Calculated properties

[r2SCAN-D4/SMD//B3LYP-D4] the aqueous cleavage of the Si-N bond of Si(NH2)F2-NHSiH3 (a cluster model of silicon nitride) by HF, 3 further explicit waters, etchant at 1 mol/L, associative path (remark: this method missed its lab check): relative free energy ΔG of the adduct INT3 at 25 °C with the separated reactants as reference = -84.0 kJ mol⁻¹, G_rel of the 4th TS (Si–N bond-breaking step, 25 °C, separated reactants as reference) = -54.9 kJ mol⁻¹, relative Gibbs energy of the post-reaction complex (25 °C, separated reactants as zero) = -80.2 kJ mol⁻¹
[PBE0-D3(BJ)/SMD//B3LYP-D4] the aqueous cleavage of the Si-N bond of SiH2(NH2)-NHSiH3 (a cluster model of hydrogen-rich nitride or polysilazane) by F⁻, 3 further explicit waters, etchant at 1 mol/L, associative path (remark: this method missed its lab check): relative free energy ΔG of the adduct INT3 at 25 °C with the separated reactants as reference = 32.5 kJ mol⁻¹, ΔG‡ of TS4 (H transfer) measured from the separated reactants at 25 °C = 47.7 kJ mol⁻¹, free energy ΔG of the fourth reaction intermediate referenced to infinitely separated reactants (adduct, 25 °C) = 43.1 kJ mol⁻¹, free energy of TS5 (Si-N bond breaking) at 25 °C with respect to the separated reactants = 45.6 kJ mol⁻¹, relative Gibbs energy of the post-reaction complex (25 °C, separated reactants as zero) = -0.9 kJ mol⁻¹
[ωB97M-V/C-PCM//B3LYP-D4] aqueous-phase Ge-O bond scission by NH3 in the SiGe oxide model cluster Ge(OH)3-OSiH3, microsolvated by 3 extra waters, 1 mol/L etchant, associative route (remark: this method missed its lab check): relative free energy ΔG of the adduct INT3 at 25 °C with the separated reactants as reference = 50.1 kJ mol⁻¹, relative Gibbs energy of the post-reaction complex (25 °C, separated reactants as zero) = 24.0 kJ mol⁻¹
[LC-ωPBE-D3(BJ)/SMD//B3LYP-D4] Ta–O bond cleavage in TaO(OH)2-OTaO(OH)2 (a cluster model of Ta2O5) by HF2⁻ in aqueous solution, 3 extra explicit H2O, [etchant] = 1 M, incoming ligand coordinates to the metal first (remark: this method missed its lab check; includes the metal's uptake of water; the metal may hold too few waters; forms with a further bridge, which can be much lower, were left out): Gibbs free energy at 25 °C of the 3rd intermediate (bond uncleaved, newly coordinated non-aqua ligand on the metal) minus that of the isolated reactants = -130.3 kJ mol⁻¹, relative Gibbs energy of the post-reaction complex (25 °C, separated reactants as zero) = -101.6 kJ mol⁻¹
[ωB97M-V/C-PCM//B3LYP-D4] aqueous etch step in which acetic acid breaks the In-P bond of the InP model cluster In(OH)2(H2O)-PH2, 3 extra explicit H2O, [etchant] = 1 M, incoming ligand coordinates to the metal first (remark: this method missed its lab check; includes the metal's uptake of water; the metal may hold too few waters): Gibbs free energy at 25 °C of the 3rd intermediate (bond uncleaved, newly coordinated non-aqua ligand on the metal) minus that of the isolated reactants = -18.0 kJ mol⁻¹, relative Gibbs energy of the post-reaction complex (25 °C, separated reactants as zero) = -13.7 kJ mol⁻¹
[ωB97M-V/C-PCM//B3LYP-D4] aqueous cleavage of the Si-O bond of SiF2-O in the ring SiF2O(SiH2O)4 (a cluster model of SiO2) by acid hydrolysis with H3O⁺, microsolvated by 3 extra waters, 1 mol/L etchant, associative route (remark: this method missed its lab check; probably too high, as the hydronium must stay beside the bond): relative free energy ΔG of the adduct INT3 at 25 °C with the separated reactants as reference = 83.2 kJ mol⁻¹, G_rel of the 4th TS (Si–O bond-breaking step, 25 °C, separated reactants as reference) = 82.6 kJ mol⁻¹, relative Gibbs energy of the post-reaction complex (25 °C, separated reactants as zero) = 64.6 kJ mol⁻¹
[LC-ωPBE-D3(BJ)/SMD//B3LYP-D4] aqueous Si–N hydrolysis of the Si(NH2)F2-N(SiH3)2 cluster model of SiN_x with water as the attacking species, extra explicit H2O: 3, medium: pure water, mechanism: associative (remark: this method missed its lab check): relative free energy ΔG of the adduct INT3 at 25 °C with the separated reactants as reference = -10.7 kJ mol⁻¹, ΔG(TS4) vs. separated reactants (3 H transfers, 25 °C) = 23.2 kJ mol⁻¹, free energy ΔG of the fourth reaction intermediate referenced to infinitely separated reactants (adduct, 25 °C) = -28.0 kJ mol⁻¹, free energy of TS5 (Si-N bond breaking) at 25 °C with respect to the separated reactants = -17.4 kJ mol⁻¹, relative Gibbs energy of the post-reaction complex (25 °C, separated reactants as zero) = -58.2 kJ mol⁻¹
[PBE0-D3(BJ)/SMD//B3LYP-D4] breaking of the Si-N bond by HF2⁻(aq) in SiN_x modeled as the cluster Si(NHSiH3)F2-NHSiH3, microsolvated by 3 extra waters, 1 mol/L etchant, associative route (remark: this method missed its lab check): relative free energy ΔG of the adduct INT3 at 25 °C with the separated reactants as reference = -16.8 kJ mol⁻¹, free energy ΔG of the fourth reaction intermediate referenced to infinitely separated reactants (adduct, 25 °C) = -20.4 kJ mol⁻¹, G_rel of the 4th TS (Si–N bond-breaking step, 25 °C, separated reactants as reference) = -7.7 kJ mol⁻¹, relative Gibbs energy of the post-reaction complex (25 °C, separated reactants as zero) = -53.4 kJ mol⁻¹
[DLPNO-CCSD(T)/CBS//B3LYP-D4 plus ωB97M-V/SMD solvation] HF-induced Si–O scission of Si(NH2)(OH)2-OSiH3 (SiON cluster model) in water, microsolvated by 3 extra waters, 1 mol/L etchant, associative route (remark: this method missed its lab check): relative free energy ΔG of the adduct INT3 at 25 °C with the separated reactants as reference = 23.3 kJ mol⁻¹, G_rel of the 4th TS (Si–O bond-breaking step, 25 °C, separated reactants as reference) = 26.3 kJ mol⁻¹, relative Gibbs energy of the post-reaction complex (25 °C, separated reactants as zero) = -29.0 kJ mol⁻¹
[LC-ωPBE-D3(BJ)/SMD//B3LYP-D4] aqueous Si–N bond cleavage by H2O, assisted by H3PO4, in the hydrogen-rich nitride or polysilazane cluster model SiH2(NH2)-NHSiH3, microsolvated by 3 extra waters, 1 mol/L etchant, associative route (remark: this method missed its lab check): relative free energy ΔG of the adduct INT3 at 25 °C with the separated reactants as reference = -31.4 kJ mol⁻¹, free energy ΔG of the fourth reaction intermediate referenced to infinitely separated reactants (adduct, 25 °C) = -34.5 kJ mol⁻¹, free energy of TS5 (Si-O bond breaking) at 25 °C with respect to the separated reactants = -14.6 kJ mol⁻¹, G(fifth intermediate, adduct) − G(separated reactants) at 25 °C = -42.9 kJ mol⁻¹, relative Gibbs energy of the post-reaction complex (25 °C, separated reactants as zero) = -46.5 kJ mol⁻¹
[ωB97M-V/C-PCM//B3LYP-D4] the aqueous cleavage of the Sn-O bond of Sn(OH)3-OSn(OH)3 (a cluster model of SnO2) by NH2OH (by its O), 3 further explicit waters, etchant at 1 mol/L, a path on which the metal first binds the new group (remark: this method missed its lab check; includes the metal's uptake of water; the metal may hold too few waters; forms with a further bridge, which can be much lower, were left out): Gibbs free energy at 25 °C of the 3rd intermediate (bond uncleaved, newly coordinated non-aqua ligand on the metal) minus that of the isolated reactants = -52.2 kJ mol⁻¹, relative Gibbs energy of the post-reaction complex (25 °C, separated reactants as zero) = -48.4 kJ mol⁻¹
[LC-ωPBE-D3(BJ)/SMD//B3LYP-D4] Ge–Si oxidation by H2O2(aq) in SiGe modeled as the Ge(OH)3-SiH3 cluster, 3 more waters included explicitly, 1 mol dm⁻³ etchant, oxidation proceeds stepwise (remark: this method missed its lab check): Gibbs energy of the third intermediate relative to the separated reactants (with the bond broken and nothing in its place, 25 °C) = 52.4 kJ/mol, Gibbs energy of the fourth intermediate relative to the separated reactants (with the bond broken and nothing in its place, 25 °C) = 6.4 kJ/mol, Gibbs energy of the fifth transition state relative to the separated reactants (Ge-O forms, O-O breaks and H transfer, 25 °C) = 118.6 kJ/mol, relative Gibbs energy of the post-reaction complex (25 °C, separated reactants as zero) = -421.0 kJ mol⁻¹
[LC-ωPBE-D3(BJ)/SMD//B3LYP-D4] Si–O bond cleavage in Si(OH)F2-OSiH3 (a cluster model of SiO2) by H2F3⁻ in aqueous solution, microsolvated by 3 extra waters, 1 mol/L etchant, associative route (remark: this method missed its lab check): relative free energy ΔG of the adduct INT3 at 25 °C with the separated reactants as reference = -17.5 kJ mol⁻¹, free energy ΔG of the fourth reaction intermediate referenced to infinitely separated reactants (adduct, 25 °C) = -16.5 kJ mol⁻¹, Gibbs energy of the fifth transition state relative to the separated reactants (Si-O breaks and H transfer, 25 °C) = 11.5 kJ/mol, relative Gibbs energy of the post-reaction complex (25 °C, separated reactants as zero) = -35.7 kJ mol⁻¹
[PBE0-D3(BJ)/SMD//B3LYP-D4] Si-O bond breaking by H2O, with assistance from HF, in the water-solvated Si(OH)F2-OSiH3 cluster model of SiO2, microsolvated by 3 extra waters, 1 mol/L etchant, associative route (remark: this method missed its lab check): relative free energy ΔG of the adduct INT3 at 25 °C with the separated reactants as reference = 51.3 kJ mol⁻¹, G_rel of the 4th TS (Si–O bond-breaking step, 25 °C, separated reactants as reference) = 53.4 kJ mol⁻¹, relative Gibbs energy of the post-reaction complex (25 °C, separated reactants as zero) = 24.7 kJ mol⁻¹
[r2SCAN-D4/SMD//B3LYP-D4] aqueous cleavage of the Sn-O bond of Sn(OH)3-OSn(OH)3 (a cluster model of SnO2) by oxalic acid, 3 extra explicit H2O, [etchant] = 1 M, incoming ligand coordinates to the metal first (remark: this method missed its lab check; includes the metal's uptake of water; the metal may hold too few waters; forms with a further bridge, which can be much lower, were left out): Gibbs free energy at 25 °C of the 3rd intermediate (bond uncleaved, newly coordinated non-aqua ligand on the metal) minus that of the isolated reactants = -165.3 kJ mol⁻¹, relative Gibbs energy of the post-reaction complex (25 °C, separated reactants as zero) = -116.6 kJ mol⁻¹
[r2SCAN-D4/SMD//B3LYP-D4] Si–N bond rupture upon H3PO4 attack on the silicon nitride model compound Si(NH2)3-NHSiF3 in aqueous media, microsolvated by 3 extra waters, 1 mol/L etchant, associative route (remark: this method missed its lab check): relative free energy ΔG of the adduct INT3 at 25 °C with the separated reactants as reference = -19.9 kJ mol⁻¹, G_rel of the 4th TS (Si–N bond-breaking step, 25 °C, separated reactants as reference) = -14.6 kJ mol⁻¹, relative Gibbs energy of the post-reaction complex (25 °C, separated reactants as zero) = -63.5 kJ mol⁻¹